Calculated properties

rev-vdW-DF2 run on sublimation 1/2 Ta2(C3H9NSi)2(NMe2)6(s) → TaC9H27N4Si(g) (C3H9NSi has SMILES C[Si](C)(C)[N-2]), molecular crystal, space group P-1, Z = 6 in the primitive cell (remark: this method missed its lab check on differences between like compounds; this functional's sublimation energies depend on the pseudopotentials) finished: static sublimation energy (no vibrations) = 136.7 kJ/mol, sublimation enthalpy at 298 K (estimated as the static energy minus 2RT) = 131.7 kJ/mol
r2SCAN+rVV10//rev-vdW-DF2 run on sublimation Cd2(C7H14NS2)4(s) → Cd2(C7H14NS2)4(g) (C7H14NS2 has SMILES CC(C)N(C(=S)[S-])C(C)C), molecular crystal, space group P21/c, Z = 2 in the primitive cell (remark: the same calculation in rev-vdW-DF2 missed its lab check on differences between like compounds) finished: static sublimation energy (no vibrations) = 272.7 kJ/mol, sublimation enthalpy at 298 K = 269.6 kJ/mol
rev-vdW-DF2 run on sublimation Al3(C5Me5)3H6(s) → Al3(C5Me5)3H6(g), molecular crystal, space group No. 33, 4 formula units per primitive cell (remark: this method missed its lab check on differences between like compounds; this functional's sublimation energies depend on the pseudopotentials) finished: static sublimation energy (no vibrations) = 174.2 kJ/mol, sublimation enthalpy at 298 K (estimated as the static energy minus 2RT) = 169.2 kJ/mol, energy to separate the crystal into unrelaxed molecules = 188.3 kJ/mol, energy change of a free molecule on relaxing from its shape in the crystal = -14.1 kJ/mol
r2SCAN+rVV10//rev-vdW-DF2 run on solid Os(C17H29)(CO)2H (C17H29 has SMILES CC(C)c1c[c-](C(C)C)c(C(C)C)c1C(C)C), ordered C2/c representation of a disordered molecular crystal, 4-formula-unit primitive cell, hypothetically packed as in the analogous Ru compound (remark: the same calculation in rev-vdW-DF2 missed its lab check on differences between like compounds) finished: static sublimation energy (no vibrations) = 127.6 kJ/mol, sublimation enthalpy at 298 K = 123.0 kJ/mol
r2SCAN-D4//rev-vdW-DF2 run on the sublimation 1/2 Co2(C8H17N2)4(s) → CoC16H34N4(g) (C8H17N2 has SMILES CC[N-]C(C)=NC(C)(C)C), molecular crystal, space group P21/c, 4 formula units per primitive cell (remark: the same calculation in rev-vdW-DF2 missed its lab check on differences between like compounds) finished: static sublimation energy (no vibrations) = 120.1 kJ/mol, sublimation enthalpy at 298 K (estimated as the static energy minus 2RT) = 115.1 kJ/mol
PBE0-D4//rev-vdW-DF2 run on solid Ti(C3H9SSi)2(C5H5)2 (C3H9SSi has SMILES C[Si](C)(C)[S-]), molecular crystal, space group P21/c, Z = 8 in the primitive cell (remark: the same calculation in rev-vdW-DF2 missed its lab check on differences between like compounds) finished: static sublimation energy (no vibrations) = 122.0 kJ/mol, sublimation enthalpy at 298 K (estimated as the static energy minus 2RT) = 117.0 kJ/mol, D4 dispersion part of the static sublimation energy = 131.8 kJ/mol
r2SCAN-D4//rev-vdW-DF2 run on sublimation 1/2 Sr2(C9H19N4)4(s) → SrC18H38N8(g) (C9H19N4 has SMILES CC(=CC(C)=NN(C)C)[N-]N(C)C), molecular crystal, space group P21/c, Z = 2 in the primitive cell (remark: the same calculation in rev-vdW-DF2 missed its lab check on differences between like compounds) finished: static sublimation energy (no vibrations) = 153.3 kJ/mol, sublimation enthalpy at 298 K (estimated as the static energy minus 2RT) = 148.4 kJ/mol
PBE0-D4//rev-vdW-DF2 run on solid Fe3(CO)9S2, molecular crystal, space group P-1, 2 formula units per primitive cell (remark: the same calculation in rev-vdW-DF2 missed its lab check on differences between like compounds) finished: static sublimation energy (no vibrations) = 107.4 kJ/mol, sublimation enthalpy at 298 K = 102.7 kJ/mol, D4 dispersion part of the static sublimation energy = 128.5 kJ/mol
r2SCAN+rVV10//rev-vdW-DF2 run on solid Mn(C5H5)(C3H4)(CO)2 (C3H4 has SMILES C=C=C), molecular crystal, space group P21/c, Z = 8 in the primitive cell (remark: the same calculation in rev-vdW-DF2 missed its lab check on differences between like compounds) finished: static sublimation energy (no vibrations) = 95.6 kJ/mol, sublimation enthalpy at 298 K (estimated as the static energy minus 2RT) = 90.6 kJ/mol
r2SCAN+rVV10//rev-vdW-DF2 run on solid C4N4S4Si (SMILES S=C=N[Si](N=C=S)(N=C=S)N=C=S), molecular crystal, space group I41/a, Z = 8 in the primitive cell (remark: the same calculation in rev-vdW-DF2 missed its lab check on differences between like compounds) finished: static sublimation energy (no vibrations) = 113.8 kJ/mol, sublimation enthalpy at 298 K = 109.6 kJ/mol
rev-vdW-DF2 run on solid Zr(C11H19O2)4 (C11H19O2 has SMILES CC(C)C(=O)C=C([O-])CC(C)(C)C), molecular crystal, space group C2/c, 2 formula units per primitive cell, hypothetical packing copied from the Hf analogue (remark: this method missed its lab check on differences between like compounds; this functional's sublimation energies depend on the pseudopotentials) finished: static sublimation energy (no vibrations) = 203.3 kJ/mol, sublimation enthalpy at 298 K = 201.3 kJ/mol, energy to separate the crystal into unrelaxed molecules = 214.2 kJ/mol, energy change of a free molecule on relaxing from its shape in the crystal = -10.9 kJ/mol
PBE0-D4//rev-vdW-DF2 run on solid Ga(iPr-guan)2H, molecular crystal, space group P21/c, 4 formula units per primitive cell, hypothetical packing copied from the Al analogue (remark: the same calculation in rev-vdW-DF2 missed its lab check on differences between like compounds) finished: static sublimation energy (no vibrations) = 107.7 kJ/mol, sublimation enthalpy at 298 K (estimated as the static energy minus 2RT) = 102.8 kJ/mol, D4 dispersion part of the static sublimation energy = 131.7 kJ/mol
PBE0-D4//rev-vdW-DF2 run on solid Hf(C14H18)2, molecular crystal, space group C2221, 8 formula units per primitive cell (remark: the same calculation in rev-vdW-DF2 missed its lab check on differences between like compounds) finished: static sublimation energy (no vibrations) = 118.9 kJ/mol, sublimation enthalpy at 298 K (estimated as the static energy minus 2RT) = 114.0 kJ/mol, D4 dispersion part of the static sublimation energy = 143.4 kJ/mol
rev-vdW-DF2 run on solid Fe(C7H9O)(C5H5) (C7H9O has SMILES CC(O)c1cc[cH-]c1), molecular crystal, space group I41cd, Z = 8 in the primitive cell (remark: this method missed its lab check on differences between like compounds; this functional's sublimation energies depend on the pseudopotentials) finished: static sublimation energy (no vibrations) = 113.4 kJ/mol, sublimation enthalpy at 298 K (estimated as the static energy minus 2RT) = 108.5 kJ/mol, energy to separate the crystal into unrelaxed molecules = 132.3 kJ/mol, energy change of a free molecule on relaxing from its shape in the crystal = -18.9 kJ/mol
rev-vdW-DF2 run on solid Er(C14H26NO2)3 (C14H26NO2 has SMILES COCCN=C(C=C([O-])C(C)(C)C)C(C)(C)C), molecular crystal, space group P21/c, Z = 4 in the primitive cell (remark: this method missed its lab check on differences between like compounds; this functional's sublimation energies depend on the pseudopotentials) finished: static sublimation energy (no vibrations) = 190.4 kJ/mol, sublimation enthalpy at 298 K (estimated as the static energy minus 2RT) = 185.4 kJ/mol, energy to separate the crystal into unrelaxed molecules = 200.8 kJ/mol, energy change of a free molecule on relaxing from its shape in the crystal = -10.4 kJ/mol
r2SCAN+rVV10//rev-vdW-DF2 run on solid Pd(C7H5O2)2 (C7H5O2 has SMILES O=c1cccccc1[O-]), molecular crystal, space group P21/c, Z = 4 in the primitive cell (remark: the same calculation in rev-vdW-DF2 missed its lab check on differences between like compounds) finished: static sublimation energy (no vibrations) = 166.7 kJ/mol, sublimation enthalpy at 298 K = 161.9 kJ/mol